DFT-r2SCAN run on orthorhombic yttrium oxide fluoride (YOF) in Pbca finished: rms displacement along one axis at 298 K (Y) = 0.063 Å, rms displacement along one axis at 298 K (O) = 0.073 Å, rms displacement along one axis at 298 K (F) = 0.089 Å
r2SCAN+U run on spessartine garnet Mn3Al2Si3O12 finished: rms displacement along one axis at 298 K (Mn) = 0.084 Å, rms displacement along one axis at 298 K (Al) = 0.059 Å, rms displacement along one axis at 298 K (Si) = 0.055 Å, rms displacement along one axis at 298 K (O) = 0.070 Å
DFT-r2SCAN run on Sr4CaF10 in I4/m finished: rms displacement along one axis at 298 K (Sr) = 0.081 Å, rms displacement along one axis at 298 K (Ca) = 0.086 Å, rms displacement along one axis at 298 K (F) = 0.100 Å
DFT-r2SCAN run on B2 CoGa finished: rms displacement along one axis at 298 K (Co) = 0.071 Å, rms displacement along one axis at 298 K (Ga) = 0.067 Å
DFT-r2SCAN run on monoclinic K2SrP2O6 in C2/m finished: rms displacement along one axis at 298 K (K) = 0.131 Å, rms displacement along one axis at 298 K (Sr) = 0.085 Å, rms displacement along one axis at 298 K (P) = 0.082 Å, rms displacement along one axis at 298 K (O) = 0.124 Å
DFT-r2SCAN run on monoclinic CsCN5 in P21/c finished: rms displacement along one axis at 298 K (Cs) = 0.162 Å, rms displacement along one axis at 298 K (C) = 0.133 Å, rms displacement along one axis at 298 K (N) = 0.154 Å
r2SCAN+U run on monoclinic Ca2NiTeO6 in P21/c finished: rms displacement along one axis at 298 K (Ca) = 0.080 Å, rms displacement along one axis at 298 K (Ni) = 0.067 Å, rms displacement along one axis at 298 K (Te) = 0.053 Å, rms displacement along one axis at 298 K (O) = 0.081 Å
DFT-r2SCAN run on 6H-zinc(II) selenide finished: rms displacement along one axis at 298 K (Zn) = 0.112 Å, rms displacement along one axis at 298 K (Se) = 0.096 Å
r2SCAN+rVV10 run on orthorhombic Ba2ZnSb2 in Ibam finished: rms displacement along one axis at 298 K (Ba) = 0.115 Å, rms displacement along one axis at 298 K (Zn) = 0.115 Å, rms displacement along one axis at 298 K (Sb) = 0.107 Å
DFT-r2SCAN run on tetragonal Ba2Cr3As2O2 in I4/mmm finished: rms displacement along one axis at 298 K (Ba) = 0.083 Å, rms displacement along one axis at 298 K (Cr) = 0.089 Å, rms displacement along one axis at 298 K (As) = 0.092 Å, rms displacement along one axis at 298 K (O) = 0.090 Å
DFT-r2SCAN run on fluorcaphite (SrCa4(PO4)3F) finished: rms displacement along one axis at 298 K (Sr) = 0.078 Å, rms displacement along one axis at 298 K (Ca) = 0.088 Å, rms displacement along one axis at 298 K (P) = 0.070 Å, rms displacement along one axis at 298 K (O) = 0.100 Å, rms displacement along one axis at 298 K (F) = 0.124 Å
DFT-r2SCAN run on orthorhombic lanthanum monogermanide (LaGe) in Cmcm finished: rms displacement along one axis at 298 K (La) = 0.087 Å, rms displacement along one axis at 298 K (Ge) = 0.096 Å
DFT-r2SCAN run on cubic Zr6Ni16Ge7 in Fm-3m finished: rms displacement along one axis at 298 K (Zr) = 0.066 Å, rms displacement along one axis at 298 K (Ni) = 0.071 Å, rms displacement along one axis at 298 K (Ge) = 0.067 Å
DFT-r2SCAN run on tetragonal BaSm2PdO5 in P4/mbm finished: rms displacement along one axis at 298 K (Ba) = 0.089 Å, rms displacement along one axis at 298 K (Sm) = 0.065 Å, rms displacement along one axis at 298 K (Pd) = 0.060 Å, rms displacement along one axis at 298 K (O) = 0.091 Å
r2SCAN+U run on tetragonal spinel cadmium manganite finished: rms displacement along one axis at 298 K (Cd) = 0.086 Å, rms displacement along one axis at 298 K (Mn) = 0.075 Å, rms displacement along one axis at 298 K (O) = 0.084 Å
r2SCAN+U+rVV10 run on monoclinic V2O3(OH)2 in C2/m finished: rms displacement along one axis at 298 K (V) = 0.089 Å, rms displacement along one axis at 298 K (O) = 0.093 Å, rms displacement along one axis at 298 K (H) = 0.147 Å
DFT-r2SCAN run on monoclinic Sr2Cu2S3 in C2/m finished: rms displacement along one axis at 298 K (Sr) = 0.100 Å, rms displacement along one axis at 298 K (Cu) = 0.126 Å, rms displacement along one axis at 298 K (S) = 0.101 Å
DFT-r2SCAN run on monoclinic Ba2SnOF6 in Cc finished: rms displacement along one axis at 298 K (Ba) = 0.096 Å, rms displacement along one axis at 298 K (Sn) = 0.080 Å, rms displacement along one axis at 298 K (O) = 0.116 Å, rms displacement along one axis at 298 K (F) = 0.125 Å
DFT-r2SCAN run on monoclinic potassium dibromotetranitroplatinate(IV) (K2Pt(NO2)4Br2) in P21/c finished: rms displacement along one axis at 298 K (K) = 0.155 Å, rms displacement along one axis at 298 K (Pt) = 0.109 Å, rms displacement along one axis at 298 K (N) = 0.133 Å, rms displacement along one axis at 298 K (Br) = 0.141 Å, rms displacement along one axis at 298 K (O) = 0.172 Å
DFT-r2SCAN run on monoclinic Y2Ag2SeS3 in Cm finished: rms displacement along one axis at 298 K (Ag) = 0.151 Å, rms displacement along one axis at 298 K (Y) = 0.094 Å, rms displacement along one axis at 298 K (Se) = 0.098 Å, rms displacement along one axis at 298 K (S) = 0.098 Å
DFT-r2SCAN run on A15 Mo3Ga finished: rms displacement along one axis at 298 K (Mo) = 0.053 Å, rms displacement along one axis at 298 K (Ga) = 0.062 Å
r2SCAN+rVV10 run on cubic MgHg3S4 in P-43m finished: rms displacement along one axis at 298 K (Mg) = 0.131 Å, rms displacement along one axis at 298 K (Hg) = 0.190 Å, rms displacement along one axis at 298 K (S) = 0.137 Å
DFT-r2SCAN run on NaYMgWO6 in P21 finished: rms displacement along one axis at 298 K (Na) = 0.112 Å, rms displacement along one axis at 298 K (Y) = 0.067 Å, rms displacement along one axis at 298 K (Mg) = 0.070 Å, rms displacement along one axis at 298 K (W) = 0.056 Å, rms displacement along one axis at 298 K (O) = 0.079 Å
DFT-r2SCAN run on orthorhombic YNiPb in Pnma finished: rms displacement along one axis at 298 K (Y) = 0.094 Å, rms displacement along one axis at 298 K (Ni) = 0.106 Å, rms displacement along one axis at 298 K (Pb) = 0.087 Å